First-principles data

K2NiO4Pb (C2) was studied in r2SCAN+U, where its effective electron mass in the b direction equals 0.39 mₑ, its electron mass 15° off the ab-plane normal equals 0.42 mₑ and its effective mass of electrons at an angle of 15° to the crystallographic a axis equals 0.57 mₑ.